Calculated properties

Task: estimate the r2SCAN result for GaN (wurtzite), B content 8.33% of cation sites ((0001) film at -3% biaxial strain, one quasi-random Ga44B4N48 cell) (remark: not checked against measurements).
Answer: ε$_⊥$^S (static, E ⊥ c) 8.99 and static k value along c at fixed strain 11.09

Q: What does r2SCAN give for wurtzite Al$_{0.67}$Sc$_{0.33}$N alloyed with Mg and Ti at 4.17% and 4.17% of the cation sites, respectively (stress-free, one quasi-random Al28Sc16Ti2Mg2N48 cell)?
A: The ε$_⊥$^S (static, E ⊥ c) is 9.78 and the static k value along c at fixed strain is 13.73.

Q: What does LDA give for wurtzite GaN alloyed with Zn and Zr at 25% and 25% of the cation sites, respectively (stress-free, one quasi-random Ga24Zn12Zr12N48 cell) (remark: not checked against measurements)?
A: The ε$_⊥$^S (static, E ⊥ c) is 12.38 and the static k value along c at fixed strain is 22.99.

Task: estimate the r2SCAN+rVV10 result for wurtzite AlN alloyed with Zn and Si at 16.7% and 16.7% of the cation sites, respectively ((0001) film at -1% biaxial strain, one quasi-random Al32Zn8Si8N48 cell) (remark: not checked against measurements).
Answer: ε$_⊥$^S (static, E ⊥ c) 8.32 and static k value along c at fixed strain 9.53